Computed values

Calculations on a regular Si-N bond close to the interface between nitrided SiO₂ and polar-face 4H-SiC (1.6 Å into the amorphous SiO2 from interface 1, the Si face, (0001), of 4H-SiC against nitrided SiO2, total charge 0, reaction: Si-N + H2 → Si-H + H-N) with r²SCAN (remark: one path at one site in one model; may include a change elsewhere in the stack; only H's modes are counted; not checked against measurements) yield a ΔZPE of the forward barrier for H of 0.074 eV, a zero-point energy of the transition state minus that of the reactant state, with deuterium of 0.052 eV, a change in reverse barrier height due to zero-point energy, H case of -0.170 eV, a zero-point energy correction to the reverse barrier for deuterium of -0.120 eV, a ZPE(final state) − ZPE(initial state), H isotope of 0.244 eV and a ZPE correction to the reaction energy (D) of 0.173 eV.
Calculations on an ordered monolayer of the phosphonic acid C6H7O3P (R-PO(OH)2 → RPO3H* + ½ H2, R = phenyl) on clean Rh(111) (Γ = 4.6 molecules nm⁻², 2/cell) with BEEF-vdW on rev-vdW-DF2 geometries (remark: not checked against measurements) yield an average reaction energy per adsorbate (uncoated surface and gas as reference, negative = favourable) of -1.04 eV and a work function of the unfunctionalized surface of 5.36 eV.
Calculations on the gas-phase dissociative ionization e⁻ + Co(MeCp)(C4H6) → Co(MeCp)⁺ + 1,3-C4H6 + 2 e⁻ (ligand: butadiene) with B2GP-PLYP-D3(BJ)//ωB97X-D3(BJ) (remark: not checked against measurements; the double hybrid and the other functionals disagree) yield a reaction threshold energy from thermochemistry at 0 K of 10.37 eV.
Calculations on splitting of CHCHC* into CHC* + CH* on the mixed silicon/titanium-terminated Ti₅Si₃(0001) surface with rev-vdW-DF2 (remark: not checked against measurements; the program warned about an electronic state) yield a reaction energy relative to isolated adsorbed species, without coadsorbate interactions of -0.87 eV.
Calculations on an O atom (bonded to 3 Ga; 2.98 Å from the defect) at an O vacancy (charge +2; the missing O was bonded to 3 Ga; nearest metals Ga at 2.0 Å, Ga at 2.5 Å, Ga at 3.1 Å, Ga at 3.5 Å and Ga at 3.5 Å) in amorphous oxide of Ga and Zn in the atomic ratio 2:1 with r²SCAN (remark: such values missed their lab check; a learned potential made the glass) yield a ¹⁷O quadrupolar coupling constant C_Q of 7.05 MHz and a η (EFG) of 0.08.
Calculations on an O atom (bonded to 1 In and 3 Zn; 3.47 Å from the defect) at an O vacancy holding one H (charge +1; as H on metal; the missing O was bonded to 1 Ga and 3 Zn; nearest metals Zn at 1.7 Å, Zn at 2.1 Å, Ga at 2.7 Å, Zn at 2.7 Å and Ga at 3.5 Å) in a-In–Ga–Zn–O with cation ratio In:Ga:Zn = 1:3:6 with r²SCAN (remark: not checked against measurements; a learned potential made the glass; without the cell's charged background, about 0.2 eV higher per unit of positive charge; with the core hole its sign may differ) yield an initial-state O 1s core-level shift (CLS) from the mean O binding energy in the defect-free film of 0.02 eV and an initial-state O 1s core-level shift (CLS) from the same atom's binding energy in the pristine structure of 0.03 eV.
With r²SCAN, we obtain for a Zn atom (bonded to 4 O at 2.00 to 2.15 Å) in amorphous oxide of In and Zn in the atomic ratio 1:5 (defect-free, melt-quenched sample 6) (remark: such values missed their lab check; a learned potential made the glass) a ⁶⁷Zn quadrupolar coupling constant C_Q of 14.8 MHz and a η (EFG) of 0.69.
Calculations on the reaction Zr(SCH3)* + F* + CH3SH(g) → Zr(SCH3)2* + HF(g) at a top Zr atom (originally bonded to 6 F; already out on the surface, 6.4 Å from its lattice site) on F-covered monoclinic ZrO₂(1̄11), 18.0 F atoms/nm² (rebuilt surface, 1.33 nm² simulation cell) with r2SCAN+rVV10 (remark: not checked against measurements; a state may be metastable; includes a rearrangement of the surface; the surface has many rebuilt forms, and lower ones may exist; the surface is metastable, as it has a lower form) yield a reaction energy of the ligand's uptake of 0.10 eV.
With rev-vdW-DF2, we obtain for the reaction RuCl2(CO)3* → RuCl2(CO)2* + CO* on Al-terminated RuAl(100) precovered with 1.9 CH3CH(CH2)CH3 per nm² (1.07 nm² cell) (remark: this method missed its lab check on clean surfaces' barriers; it may split as it lands) a transition-state energy relative to the adsorbed reactant of 0.79 eV.
Calculations on substitutional nitrogen (N_O) near the interface in an amorphous HfO₂-on-InGa₃Zn₂O₈ stack, both layers amorphous (distance to interface 1 = 0.1 Å, in a-InGa₃Zn₂O₈, nearest neighbors 2 × Hf, 1 × In) with HSE06 (remark: one site in one model; the glass itself may hold the carrier; includes a wider rearrangement of the stack; not converged with the cell's size; this method missed its lab check; includes rebonding) yield a mass-weighted structural difference between the equilibrium geometries in charge states +4 and +3 of 23.7 amu^½ Å.
Calculations on the reaction Ge-O-H* + TiCl4 → Ge-O-TiCl3* + HCl (next cycle's ligand exchange; following O-H* + GeCl4 → O-GeCl3* + HCl and then O-GeCl3* + H2O → O-GeCl2(OH)* + HCl and then O-GeCl2(OH)* + H2O → O-GeCl(OH)2* + HCl and then O-GeCl(OH)2* + H2O → O-Ge(OH)3* + HCl; the grafted Ge is bonded to one O of the surface) on α-cristobalite SiO₂(101) with a single-silanol density of 4.9 nm⁻² (A_cell = 1.63 nm²) with HSE06-D3(BJ)//r2SCAN+rVV10 with a ωB97M-V cluster correction (remark: r2SCAN+rVV10 missed its lab check on barriers) yield an activation energy from the adsorbed state of 0.90 eV, an energy of the activated complex with the isolated reactants taken as zero of 0.00 eV, a reverse barrier from the adsorbed products of 0.92 eV and a maximum rise in energy from any state to a later one on the full reaction and desorption profile of 0.90 eV.
With ωB97M-V/C-PCM//B3LYP-D4, we obtain for the wet-etch reaction in which aqueous HF cleaves the P-O bond of PO(OH)₂-OPO(OH)₂ (a molecular model of phosphosilicate glass) (microsolvated by 3 extra waters, 1 mol/L etchant, associative route) (remark: this method missed its lab check) a Gibbs free energy of the product complex relative to the separated reactants at 25 °C of -46.6 kJ/mol.
With HSE06, we obtain for a germanium dopant on a zirconium site next to an aluminum dopant on a zirconium site in monoclinic zirconium oxide (space group P2₁/c) (charge 0, spin 1/2, about C1 symmetry, nucleus: O with 4 Zr at 2.13 to 2.29 Å, 2.83 Å from the atom with the most spin) (remark: a lower, rearranged state exists) a smallest-magnitude principal value of the ¹⁷O hyperfine tensor of -0.65 MHz, a ¹⁷O HFC principal value Aii (second largest in magnitude) of -0.71 MHz, a principal component of A(¹⁷O) with the largest absolute value of -9.18 MHz and a core contribution to the ¹⁷O Fermi contact term of 2.05 MHz.
Calculations on the band of the rock of GeH3 bonded to Sn (2 modes per cell) at the reacting site after the step Ge2H6(g) → GeH3* + GeH3* (at the two atoms of one dimer (bare Si and bare Sn)) on H/Si(001)-(2×1) (fully covered apart from the reacting sites) (2.4 nm² per periodic cell) with PBEsol (remark: not checked against measurements; the product may have lower forms; rough, from few k-points) yield an in-plane infrared intensity Ix + Iy per cell of 23 km/mol.
With rev-vdW-DF2, we obtain for CNH₂(ads) → NH₂(ads) + C(ads) on Si-terminated Mo₅Si₃(110) (remark: not checked against measurements) a reaction energy relative to isolated adsorbed species, without coadsorbate interactions of 0.01 eV.
Calculations on the reaction HMe-amd* → Me-amd* + H* on Al/Cu-terminated θ-CuAl2(101) (HMe-amd: N,N'-dimethylacetamidine, Me-amd: N,N'-dimethylacetamidinate) with r2SCAN+rVV10//rev-vdW-DF2 (remark: the same calculation in rev-vdW-DF2 missed its lab check) yield a transition-state energy relative to the adsorbed reactant of 0.87 eV and an ETS − E(gas-phase reactant) of -0.91 eV.
With RPBE on rescaled rev-vdW-DF2 geometries, we obtain for Ir in place of one Si atom in the top plane of the Si-terminated Mo3Si(110) surface (remark: the same calculation in rev-vdW-DF2 missed its lab check on pure metals) an energy to replace one silicon atom with iridium using the elemental solids as reservoirs of 1.71 eV and a segregation energy E_seg with respect to the same type of site at a depth of 3.2 Å (negative if this site is favoured) of 0.73 eV.
With LAK on r2SCAN geometries, we obtain for a Ga atom (neighbours O at 1.82, 1.92, 1.95, 2.00 and 2.02 Å; nearest metal Ga at 2.78 Å; 6.78 Å from the defect) at an O vacancy holding one H (charge 0; as H on metal; the missing O was bonded to 2 In, 1 Ga and 1 Zn; nearest metals Ga at 1.8 Å, Zn at 2.0 Å, In at 2.3 Å, In at 3.6 Å and In at 3.7 Å) in a-InGaZnO₄ obtained at a quenching rate of 270 K ps⁻¹ (remark: a learned potential made the glass; this form is never the stable one in HSE06) a s-orbital spin population in the atom's PAW sphere of 0.004 electrons, a p-orbital spin population in the atom's PAW sphere of 0.005 electrons and a d component of the site-projected spin magnetisation (PAW sphere) of 0.002 electrons.
With HSE06, we obtain for Ca on B's site in cubic BAs (space group F-43m) (remark: not checked against measurements) a highest stable charge state of 1 e and a lowest value of q among the stable charge states of -1 e.
Calculations on lithium metatantalate (space group R3c) (LiNbO₃ structure, (0001) biaxial tension, equal in-plane strains, zero out-of-plane normal stress) with PBEsol (remark: past the first instability in r2SCAN) yield an average in-plane true stress at 8% biaxial strain of 11.6 GPa, an average in-plane true stress at 9.3% biaxial strain of 11.6 GPa, an average in-plane true stress at 10% biaxial strain of 11.6 GPa, an average in-plane true stress at 11% biaxial strain of 11.4 GPa and an average in-plane true stress at 12% biaxial strain of 13.0 GPa.
With transition-state theory on RPBE with PBEsol's prefactor, we obtain for a hydrogen adatom on palladium (111) (remark: the same calculation in r2SCAN+rVV10 missed its lab check on barriers; the slab's magnetism may be an artefact; only a scale, as the barrier is under 3 kT) a single-path hopping rate in the most favourable direction at 400 °C of 1.1e+12 s⁻¹.
With r2SCAN on r2SCAN+rVV10 geometries, we obtain for a Sn atom (in a molecule with no bond to the surface; bonded to 4 N) of intact adsorbed Sn(NMe2)4 on β-Si₃N₄(0001) surface with 6.0 NH₂ and 6.0 NH groups per nm² (0.67 nm⁻² coverage) a Bader charge on Sn in the ground state of 2.09 e, a Bader atomic charge q(Sn) in the core-hole final state, hole charge counted of 2.30 e and a core-hole-induced increase in the adsorbate's Bader electron count (overestimates CT) of 0.07.
With r²SCAN, we obtain for Mg on B's site next to S on N's site in BN (space group F-43m) (charge 0) (remark: such values missed their lab check) a N 1s core-electron binding energy shift ΔCEBE referenced to defect-free bulk (initial-state model, mean of 3 atoms at a distance of 2.1 Å from the defect centre) of -1.70 eV, a N 1s core-electron binding energy shift ΔCEBE referenced to defect-free bulk (initial-state model, mean of 2 atoms at a distance of 2.9 Å from the defect centre) of 0.12 eV and a N 1s core-electron binding energy shift ΔCEBE referenced to defect-free bulk (initial-state model, mean of 3 atoms at a distance of 3.4 Å from the defect centre) of 0.29 eV.
Calculations on one impact of a neutral 25 eV Xe atom on free sheet of graphene (incident along the normal, aimed at a point 0.1 Å from the highest C atom, on a line that passes 0.10 Å from C at the top and 1.36 Å from C at the top, slab at 0 K, at the moment of the greatest force on the projectile) with r²SCAN (remark: not checked against measurements; one trajectory, not a mean) yield a potential energy V (zero for the slab at rest with the projectile far away) of 9.02 eV.
Calculations on a fluorine adatom on platinum (111) with RPBE (remark: the same calculation in r2SCAN+rVV10 missed its lab check on barriers; the program warned about an electronic state) yield a hopping diffusion barrier E_hop along the lowest-barrier direction of 0.250 eV.
Calculations on the reaction SiH2Cl2(g) → SiH2Cl* + Cl* (dissociative adsorption) at the two atoms of one dimer (bare Si and bare Si) on H-precovered Si(001)-(2×1), reaction site excepted, with one P atom in the subsurface directly under the site (in-plane supercell area 2.36 nm²) with RPBE//r2SCAN+rVV10 (remark: not checked against measurements) yield an E_ads of the unreacted molecule (negative = bound) of 0.29 eV.
With rev-vdW-DF2//r2SCAN+rVV10, we obtain for the etch step (*Ge)(*GeH)GeBr2 + HBr(g) → (*Ge)GeBr3 + *GeH2 (HBr breaking the Ge-Ge chain bond; once the site has reacted with 1 HBr) on Ge(110) with a single hydrogen atom chemisorbed on each first-layer germanium atom (A_cell = 1.36 nm²) (remark: not checked against measurements) an adsorption energy ΔE_ads of the unreacted species (more negative = more strongly bound) of -0.24 eV.
Calculations on a Zn atom (neighbours O at 1.87, 1.91 and 1.93 Å; nearest metal In at 3.05 Å; 1.96 Å from the defect) at an O vacancy with one H 4.2 Å away (charge 0; as H on metal; the missing O was bonded to 1 In and 2 Ga; the metals nearest to the vacant site are In at 1.9 Å, Zn at 2.0 Å, In at 2.4 Å, In at 2.5 Å and Ga at 3.4 Å) in amorphous In-Ga-Zn oxide (In:Ga:Zn = 4:1:1) with HSE06 on r2SCAN geometries (remark: not checked against measurements; a learned potential made the glass; the structure isn't a minimum in HSE06; the isotropic part lacks core polarization; this form is never the stable one in HSE06) yield an isotropic HFCC of ⁶⁷Zn of 11.4 MHz, a ⁶⁷Zn HFC tensor principal value of least magnitude of 5.1 MHz, a principal value of A(⁶⁷Zn) with the second-largest magnitude of 7.1 MHz and a largest-magnitude principal component of the zinc-67 hyperfine interaction of 21.9 MHz.
With PBEsol ΔSCF on HSE06 geometries, we obtain for an O atom (bonded to 1 Si at 1.63 Å, 1 Hf at 2.07 Å and 1 Zr at 2.29 Å; 2.3 Å from the defect's centre; 0.3 Å into the amorphous SiO2 from the SiO2/Hf0.5Zr0.5O2 interface nearest the channel's lower face) at an O vacancy (charge 0; 0.1 Å into the amorphous SiO2 from the SiO2/Hf0.5Zr0.5O2 interface nearest the channel's lower face) in a stack of Hf₀.₅Zr₀.₅O₂/SiO₂/(001) Si heterostructure (remark: atoms' shifts narrowly missed their lab check; one small model of the interface) an O 1s CLS vs. the same atom with the defect absent of 0.09 eV, an initial-state term of ΔEB(O 1s) relative to the same atom in the defect-free model of 0.19 eV and an O 1s ΔBE, final-state part (with defect minus without, same atom) of -0.10 eV.
With r2SCAN with half a core hole, we obtain for an O atom (neighbours Ga at 1.87 Å (which has 5 O), Ga at 1.95 Å (6 O), Ga at 1.98 Å (5 O), Ga at 2.34 Å (4 O); 3.74 Å from the defect) at an O vacancy (charge 0; the missing O was bonded to 3 Ga; nearest metals Ga at 1.5 Å, Ga at 1.6 Å, Ga at 2.2 Å, Ga at 3.1 Å and Zn at 3.5 Å) in amorphous Ga-Zn oxide (Ga:Zn = 5:1) (1 eV broadening, energy scale calibrated to ZnO's measured peak) (remark: such values missed their lab check; a learned potential made the glass) a photon energy at which the O K-edge absorption cross section first reaches 0.25 Mb of 532.81 eV, an E_centroid (O K-edge XAS, 528–548 eV) of 539.52 eV, an O K-edge NEXAFS peak position (1st of 4) of 535.0 eV, a position of the 2nd of 4 oxygen K-edge absorption peaks of 539.4 eV, an O K-edge XAS peak energy E_peak (3rd of 4) of 542.1 eV and a position of the 4th of 4 absorption peaks at the O K edge of 545.4 eV.
Calculations on an In atom (bonded to 5 O; 3.83 Å from the defect) at an O vacancy holding one H (charge +1; as H on metal; the missing O was bonded to 3 In; nearest metals In at 1.7 Å, In at 2.0 Å, In at 3.3 Å, Zn at 3.5 Å and In at 3.6 Å) in amorphous In-Zn oxide (In:Zn = 2:1) with r²SCAN (remark: such values missed their lab check, which had only other elements; a learned potential made the glass; includes a lasting rearrangement of the glass) yield a ¹¹⁵In quadrupolar coupling constant C_Q of -69 MHz and a η (EFG) of 0.34.
Calculations on an aluminum-site vacancy next to a carbon dopant on an aluminum site in α-aluminium oxide (charge +1, spin 3/2, about C1 symmetry, nucleus: C with 3 O at 1.28 to 1.29 Å, part of the defect, 6.88 Å from the atom with the most spin) with r2SCAN on HSE06 geometries (remark: a state with opposed spins is lower; the ground state is unsure; in a test radical the isotropic part was over 25% off the all-electron value) yield a carbon-13 contact hyperfine coupling of -0.02 MHz and a ¹³C anisotropic hyperfine parameter b (A∥ = a + 2b) of 0.24 MHz.